Formula  Functional  Remark  Activation barrier from the adsorbed reactant [eV]
*CH3CCH2N(CH3)CH3 → *N(CH3)2 + *CH3CCH2 on the Al-terminated (10-11) facet of Ni2Al3  r2SCAN+rVV10//rev-vdW-DF2  the same calculation in rev-vdW-DF2 missed its lab check  0.81